Computed values

Li2TlI2Cl [I-42m] was studied in HISS (remark: doubtful: the cell and its end members may not have kept one structure), where its energy of mixing from Li2TlI3 and Li2TlCl3 in the P-4m2 structure equals 28.06 meV/atom.